Compound, Symmetry, Functional, Mean atomic volume [Å3/atom]
trigonal As4 Ca1 Mg5, P-3m1, r²SCAN+D4, 22.0